Calculated properties

Crystal	Functional	Remark	Result
a-Sb₃₃Te₃₅Se₃₂ (at.%)	r2SCAN+rVV10	a learned potential made the glass	isochoric specific heat capacity from harmonic phonons at 500 K 0.224 J g⁻¹ K⁻¹; isochoric specific heat capacity from harmonic phonons at 600 K 0.225 J g⁻¹ K⁻¹
a-Si₀.₆Al₀.₂₃Ca₀.₁₇O₀.₅₄N₀.₇₈	r2SCAN+rVV10	a learned potential made the glass	isochoric specific heat capacity from harmonic phonons at 100 K 0.215 J g⁻¹ K⁻¹; isochoric specific heat capacity from harmonic phonons at 150 K 0.369 J g⁻¹ K⁻¹; isochoric specific heat capacity from harmonic phonons at 200 K 0.505 J g⁻¹ K⁻¹; isochoric specific heat capacity from harmonic phonons at 250 K 0.619 J g⁻¹ K⁻¹; isochoric specific heat capacity from harmonic phonons at 300 K 0.714 J g⁻¹ K⁻¹; isochoric specific heat capacity from harmonic phonons at 400 K 0.852 J g⁻¹ K⁻¹